At the r2SCAN+rVV10 level, monoclinic Cd5Cl12Mg (C2/m, #12) shows a CBM effective mass of 0.41 mₑ. At the r²SCAN level, tetragonal Ca3Ga4Y (P4/mmm, #123) shows a reflectance (λ = 450 nm) of 60 %, a reflectance (λ = 550 nm) of 62 %, a reflectance (λ = 633 nm) of 57 % and a reflectance (λ = 650 nm) of 57 %. According to r2SCAN+U, tetragonal AmCu2La3O8 (P4mm, #99) has a nearest-neighbour Cu–O distance of 1.99 Å, a nearest-neighbour Am–O distance of 2.33 Å and a nearest-neighbour La–O distance of 2.36 Å. At the r2SCAN+rVV10 level, monoclinic AsGeSe2Th4 (P2/m, #10) shows a Se 4p PDOS per atom integrated over occupied states of 4.3 and a normalized first moment of the occupied Se 4p projected density of states about EF of -4.95 eV. At the r2SCAN+rVV10 level, orthorhombic Br4GeI3 (Amm2, #38) shows an E_f of -0.38 eV atom⁻¹. According to r2SCAN+U shifted to the HSE06 gap, CsBaCoF6 (Imma) has a n (E ∥ a, λ = 589 nm) of 1.51, an index of refraction along b at a wavelength of 589 nm of 1.55 and a refractive index at 589 nm for light polarized along c of 1.56. At the r²SCAN level, hexagonal BaCaSn6 (P-6m2, #187) shows a ratio of absorption cross-section to particle volume for a small sphere suspended in water at wavelengths of 400 to 700 nm of 11 μm²/μm³ and a ratio of absorption cross-section to particle volume for a small sphere suspended in water at wavelengths of 700 to 1350 nm of 3.4 μm²/μm³. According to HSE, tetragonal F6OsRb2 (I4/mmm, #139) has a theoretical band gap of 2.34 eV. According to r²SCAN, trigonal AgBaF6Rh (P312, #149) has an elastic stiffness constant C11 of 75.9 GPa, an elastic stiffness constant C12 of 62.0 GPa, an elastic stiffness constant C13 of 45.3 GPa, an elastic stiffness constant C33 of 51.0 GPa, an elastic stiffness constant C44 of 23.4 GPa and an elastic stiffness constant C15 of 5.0 GPa. According to r²SCAN, orthorhombic CuPd4Ti5 (Pmmm, #47) has a net spin moment of 0.00 μB/atom. According to r2SCAN+U+rVV10, Mn(OH)Cl (Pnma) has a Pugh's ductility index (B/G) of 2.49, a vl of 4.43 km/s, a shear wave velocity of 2.27 km/s, a Debye sound velocity vD of 2.54 km/s, a ΘD of 313 K and a minimum phonon thermal conductivity of 0.86 W m⁻¹ K⁻¹. According to r²SCAN, MgZnGeO4 (P4122) has a principal component of the electric field gradient at the magnesium site of -0.81 ×10²¹ V/m², a Mg-site field-gradient asymmetry parameter of 0.63, a magnitude of the Mg quadrupole coupling constant of 3.88 MHz, a max. NQR freq. (Mg) of 1.09 MHz, a principal component of the electric field gradient at the zinc site of -2.43 ×10²¹ V/m² and a Zn-site field-gradient asymmetry parameter of 0.93.